With vdW-DF2, we obtain for the SiH2Cl2 + bare WC(0001) (W-terminated) system (molecular adsorption, coverage 1.14 nm⁻²) (remark: at best metastable, as a reacted form is lower in r2SCAN+rVV10) a minimum Si-W distance between adsorbate Si and surface W of 2.57 angstrom.